In3Ga2N5 (Imm2), Sb substituting for N (site 3 of 3), 1 in 15 / r2SCAN+rVV10 / energy of substitution: 3.8 eV
Al₂MgSe₄, indium substituting for aluminum in a sheet, 1 of 8 replaced / DFT (PBEsol) / energy of substitution: 0.8 eV
tetragonal Y₈Ge₅S (I-4, #82), antimony substituting for germanium (site 2 of 2), 1 of 10 replaced / HSE06 hybrid DFT / energy of substitution: -0.3 eV
Cu3AsSe4 (I-42m), I substituting for Se, 1 in 16 / PET-MAD-S 1.6 (machine-learned potential) / energy of substitution: 0.3 eV
wurtzite GaP, vanadium substituting for gallium, 1 of 18 replaced / r2SCAN+D3(BJ) / energy of substitution: 0.8 eV
trigonal In₃Pt₂ (P-3m1, #164), lead substituting for indium (6-fold site), 1 of 18 replaced / BLYP (remark: doubtful: it includes the strain energy of another functional's geometry) / energy of substitution: 0.8 eV
Zn2HfO4 (Pbam), Nb substituting for Hf, 1 in 4 / MACE-MPA-0 (machine-learned potential) / energy of substitution: 2.9 eV
Ti3NbC2N2 (R3m), S substituting for C (next to 6 Ti), 1 in 8 / HSE06 hybrid DFT / energy of substitution: 0.3 eV
monoclinic InAg₂Se₂S (Cc, #9), gallium substituting for indium, 1 of 6 replaced / DFT (PBEsol) / energy of substitution: -0.2 eV
orthorhombic Au₂Ca₂Ba (Cmc2₁, #36), lanthanum substituting for barium, 1 of 6 replaced / GAM (remark: doubtful: it includes the strain energy of another functional's geometry) / energy of substitution: 0.4 eV
monoclinic ordered Ba₀.₅Sr₀.₅SnSe₂ (P2/m, #10), germanium substituting for tin (site 1 of 2), 1 of 8 replaced / r2SCAN meta-GGA (remark: doubtful: it includes the strain energy of another functional's geometry) / energy of substitution: 0.6 eV
WP2 (C2/m), Si substituting for P (8-fold site), 1 in 24 / DFT (PBEsol) / energy of substitution: 0.2 eV
rhombohedral BiBaO₃, selenium substituting for oxygen, 1 of 18 replaced / HSE06 hybrid DFT / energy of substitution: 2.6 eV
tetragonal Y₄CS₃ (I4/mmm, #139), selenium substituting for sulfur (site 1 of 2), 1 of 12 replaced / r2SCAN-L (remark: doubtful: it includes the strain energy of another functional's geometry) / energy of substitution: 0.7 eV
EuFe2Si2 (I4/mmm), Cr substituting for Fe, 1 in 10 / DFT (PBEsol) / energy of substitution: 1.1 eV
tetragonal Mo₅Nb₂Ti (I4/mmm, #139), vanadium substituting for titanium, 1 of 4 replaced / r2SCAN meta-GGA / energy of substitution: 0.0 eV
fergusonite LaNbO4 (C2/c), S substituting for O (site 2 of 2), 1 in 16 / DFT (PBEsol) / energy of substitution: 3.6 eV
hexagonal Ga₂S₃ (P6₁, #169), titanium substituting for gallium (site 1 of 2), 1 of 12 replaced / MACE-MPA-0 (machine-learned potential) / energy of substitution: -1.3 eV
stannite Cu2ZnGeSe4 (I-42m), Ga substituting for Ge, 1 in 4 / rVV10 (remark: doubtful: it includes the strain energy of another functional's geometry) / energy of substitution: -0.9 eV
rhombohedral Ag₂AuCa₄ (R-3m, #166), platinum substituting for silver, 1 of 8 replaced / HSE06 hybrid DFT / energy of substitution: -1.7 eV
B2 CoTi (Pm-3m, #221), palladium substituting for titanium, 1 of 16 replaced / r2SCAN meta-GGA / energy of substitution: 0.6 eV
orthorhombic MoTiSi (Pnma, #62), vanadium substituting for molybdenum, 1 of 8 replaced / HSE06 hybrid DFT / energy of substitution: -0.5 eV
α-SnS (Pnma), Se substituting for S, 1 in 16 / r2SCAN meta-GGA / energy of substitution: 0.1 eV
Y2MnPt3Si4 (P-4m2), Ni substituting for Mn, 1 in 4 / r2SCAN+rVV10 (remark: doubtful: it includes the strain energy of another functional's geometry) / energy of substitution: -3.0 eV